magnesium mercury zinc sulfide Mg2HgZnS4 (space group No. 160) by PET-OMat-S (machine-learned potential) → Hill shear modulus 20.49 GPa, Young's modulus (Voigt–Reuss–Hill average) 54.78 GPa, stiffness matrix element C11 87.17 GPa, stiffness matrix element C12 40.05 GPa, stiffness matrix element C13 37.30 GPa, stiffness matrix element C33 100.2 GPa
PbSnSSe (space group P21/m) by TM (remark: doubtful: it includes the strain energy of another functional's geometry) → ΔH_f -0.51 eV per atom
SrCdAsI (space group No. 166), 2D slab, N = 2 layers by rVV10 → CBM effective mass 0.07 mₑ
IrRhCoAl3 (space group P4mm) by DFT (PBEsol) → mean density of states in a window of roughly ±0.2 eV centred on E_F 0.288 states/eV per atom, near-E_F spin polarization 10.54 %, Hill shear modulus 122.5 GPa, Young's modulus (Voigt–Reuss–Hill average) 309.1 GPa, stiffness matrix element C11 353.6 GPa, stiffness matrix element C12 146.9 GPa
YMnSiN (space group No. 129) by DFT (PBEsol) → ΔH_f -1.07 eV per atom
Bi4As2Se3 (space group No. 164), tin atom occupying an arsenic lattice site (Sn(As)), 1 out of 8 by DFT-LDA (remark: doubtful: it includes the strain energy of another functional's geometry) → substitution energy E_sub 0.85 eV
lanthanum manganese iron silicide LaMnFeSi2 (space group No. 119), (100) facet, film 4.0 angstroms in thickness by DFT (PBEsol) → theoretical E_gap 0.00 eV
sodium copper fluoride Na2CuF4 (space group No. 14), (010) facet, film 9.2 angstroms in thickness by DFT-LDA → largest local magnetic moment (spin contribution) 0.655 μB
scandium ruthenium nitride Sc15RuN16 (space group No. 229) by r2SCAN meta-GGA → mean density of states in a window of roughly ±0.4 eV centred on E_F 0.150 states/eV per atom, near-E_F spin polarization -60.70 %, largest local magnetic moment (spin contribution) 0.634 μB
HfZrS2Te2 (space group No. 10), 2D slab, N = 3 layers by r2SCAN+D3(BJ)-ATM → cleavage energy E_cl 0.29 J/m^2
Sr2Pt3AuSi4 (space group P-4m2), Li substituting for Au, 1 in 4 by r2SCAN+rVV10 → substitution energy E_sub -0.04 eV
barium lanthanum palladium antimonide BaLaPd2Sb2 (space group No. 164), neutral barium antisite on the lanthanum site (Ba(La)), calculated in a cell of 24 atoms by r2SCAN meta-GGA → average nearest-neighbor outward relaxation at the defect site 0.059 Å, maximum change in position of a host atom 0.079 Å
Pt2ZnGa2, (100) film, about 14 Å thick (on the ordered crystal's own axes), with In for the outermost Ga by DFT (PBEsol) → theoretical E_gap 0.00 eV
Sn6Se4S (space group No. 5) by DFT (PBEsol) → ΔH_f -0.33 eV per atom
intermetallic Sc5HfZn6 (010) (space group No. 65), film 14.0 angstroms in thickness by r2SCAN+SOC → mean density of states in a window of roughly ±0.2 eV centred on E_F 0.986 states/eV per atom
intermetallic Ba2Pd4Sn3Bi (space group No. 21), antimony atom occupying a tin lattice site (Sb(Sn)) (5-fold site), 1 out of 9 by r2SCAN meta-GGA → mean density of states in a window of roughly ±0.4 eV centred on E_F 0.501 states/eV per atom
Nb3MoS7Se (space group No. 160), neutral sulfur vacancy (V(S)) (site 4 of 7), vs. pure elements, 36 atoms/cell by SevenNet-0 (machine-learned potential) (remark: doubtful: it includes the strain energy of another functional's geometry) → defect formation enthalpy ΔH_f 2.48 eV
silver copper tin telluride AgCuSnTe3 (space group No. 11), (010) facet, film 6.4 angstroms in thickness by r2SCAN meta-GGA → ionization energy 5.00 eV
MgZr3Rh4 (space group R-3m) by optB86b-vdW → mean density of states in a window of roughly ±0.4 eV centred on E_F 0.783 states/eV per atom
scandium nickel phosphide ScNi8P2 (space group No. 12) by vdW-DF3-opt1 → mean density of states in a window of roughly ±0.4 eV centred on E_F 0.820 states/eV per atom
cesium sodium chromium fluoride Cs2NaCrF6 (space group No. 225), (110) facet, film 9.2 angstroms in thickness by LDA+U → largest local magnetic moment (spin contribution) 2.823 μB
Mn4GeS8, slab cut parallel to the (001) plane, ca. 14 Å thick, in the ordered crystal's own setting by DFT (PBEsol) → net magnetic moment μ 0.29 Bohr magnetons per atom
NaCdP (space group F-43m) by r2SCAN meta-GGA → atomic volume 21.6 Å³ per atom
cesium chromium selenide CsCrSe2 (space group No. 166), (11-20) facet, film 7.7 angstroms in thickness by r2SCAN meta-GGA → net magnetic moment μ 0.75 Bohr magnetons per atom